First-principles data

With r²SCAN+rVV10, we obtain for the reaction [C6H6N]H* + HfCl4 → [C6H6N]HfCl3* + HCl at a full inhibitor layer of aniline (bound by aniline → aniline*; 1.8 per nm²) on bare (111) face of platinum (1.67 nm² periodic slab model) (remark: not checked against measurements) a net reaction energy with reactants and products at infinite separation of 0.85 eV. With LAK on r²SCAN geometries, we obtain for In-site-doped In$_{2}$O$_{3}$ (Ia-3) with [Nb]/([Nb] + [In]) = 3.12% (9.5×10²⁰ cm⁻³) (ordered neutral dopants, site CN = 6 (O neighbors), undoped-host lattice (r2SCAN), site sym. 2, w/o SOC) (remark: not checked against measurements; another form is close in energy, and other methods may prefer it) a ΔE$_{VBM}$ (doped minus undoped, host cores aligned) of -0.077 eV, a Bloch character retained by the valence band edge of 89 %, a percentage contribution of niobium to the valence band maximum (VBM) of 0.0 %, a ΔE$_{C}$ on doping (host-core aligned) of 0.014 eV, a spectral weight P$_{Km}$(k) of the conduction band edge state of 98 % and a Nb character at the bottom of the conduction band of 0.5 %. With PBEsol + a wind-force scattering model, we obtain for the vacancy-mediated Si self-diffusion jump in YSi (yttrium monosilicide) (space group Cmcm, No. 63) (jump vector (-1, 0, 0) in fractional coordinates, jump length 4.28 Å) (remark: the same calculation in r2SCAN missed its lab check; not relaxed in its magnetic state; the calculated sign isn't robust; its sign is often wrong in transition metals) an electromigration wind-force coefficient K, Z*$_{wind}$ × ρ, with j parallel to the jump vector (negative = force in the direction of electron flow) of 6 μΩ·cm. Calculations on Na substituting for Ga (Na$_\text{Ga}$) in monoclinic gallium oxide (charge -1, spin 1/2, on the Ga site with 6 O at a mean 2.00 Å, about C1 symmetry, nucleus: O with 2 Ga at 1.77 to 1.78 Å and 1 Na at 2.11 Å, 3.18 Å from the atom with the most spin) with hybrid DFT (HSE06) yield an isotropic ¹⁷O hyperfine constant A$_{iso}$ of -3.41 MHz, a ¹⁷O anisotropic HFCC A$_{aniso}$ (A∥ = A$_{iso}$ + 2A_aniso) of -3.04 MHz, a Voronoi spin population of the atom of 0.016 electrons, a local s-channel spin population (PAW-sphere projection) of 0.001 electrons and a local p-channel spin population (PAW-sphere projection) of 0.015 electrons. With HSE06-D3(BJ)//r²SCAN+rVV10, we obtain for H2 adsorbed on a full inhibitor layer of butylphosphonic acid (bound by BuPO3H2 + OH* → PC4H10O3* + H2O; 0.7 per nm²) on methyl-functionalized amorphous SiO$_{2}$ (model of SiOCH) with 2.8 Si-CH$_{3}$/nm² and 1.4 OH/nm² (1.45 nm² periodic slab model) (remark: r2SCAN+rVV10 missed its lab check on layers' densities and losses; one patch of a glass that a learned potential made; the slab may have a lower form) a molecular E$_{ads}$, negative for exothermic adsorption of -0.11 eV. Calculations on an O atom (bonded to 2 Ga and 1 Zn; 3.92 Å from the defect) at interstitial H (charge -1; as a hydroxyl; nearest metals Zn at 2.3 Å, Ga at 2.3 Å, Ga at 2.5 Å, Ga at 3.2 Å and Zn at 3.3 Å) in a-GaZnO (Ga:Zn = 1:1) with LAK on r²SCAN geometries (remark: such values missed their lab check; a learned potential made the glass; it may ionize in a larger cell; metals trap two of the electrons, and in HSE06 such forms are almost never as stable as charge +1; includes a lasting rearrangement of the glass; the sign means little, as η is near 1) yield a ¹⁷O quadrupole coupling C_Q (eQV_zz/h) of -4.62 MHz. With DFT-PBEsol, we obtain for wurtzite Ga0.75Sc0.25N with Gd on 8.33% of the cation sites (stress-free, one quasi-random Ga32Sc12Gd4N48 cell) (remark: not checked against measurements) a kt² of 11.2 %. Calculations on the L12 Al3Sc(111) / 2 atomic planes of rock-salt TiN(001) / L12 Al3Sc(111) junction (bottom layer first, surface-cell ratio 3:10:3, strain ≤ 2.3%, close-packed directions parallel, both leads aligned) with PBEsol + Landauer transport (remark: the same calculation in r2SCAN missed its lab check on sharp joins of pure metals; an idealized interface) yield a Sharvin-corrected specific resistance of 3.41 fΩ m², a ⟨R⟩, average electron reflection probability of 65.0 % and an areal Landauer conductance of 0.1906 ×10¹⁵ S/m². Calculations on B substituting for In (B$_\text{In}$) in bixbyite indium oxide (24d site, 6-fold O coordination, mean distance 2.19 Å) with DD-RSH-CAM yield a lower end of the stable charge-state range of 0.00 e. Calculations on Nb substituting for Mg (Nb$_\text{Mg}$) in periclase (magnesium oxide) (q = +3) with HSE06 (partly with r²SCAN force constants) + T-matrix (remark: not checked against measurements; the defect's scattering is probably a little low; a weak resonance can come from the cell's size) yield a ν$_{res}$ for phonon scattering of 4.7 THz. With vdW-DF2, we obtain for benzene adsorbed on bare Mo(110) (molecularly adsorbed at 0.89 per nm²) (remark: the same calculation in r2SCAN+rVV10 missed its lab check) an E$_{slab}$+ads − E$_{slab}$ − E$_{ads}$,free of -0.87 eV. With CCSD(T)//ωB97X-D3(BJ), we obtain for the gas-phase dissociative ionization e⁻ + GeMe(NMe2) → GeMe + NMe2⁺ + 2 e⁻ (remark: not checked against measurements; a ground state's spin is unsure; the ion is taken intact, though it has a lower isomer) a minimum energy thermochemically required for the reaction at 0 K of 12.34 eV.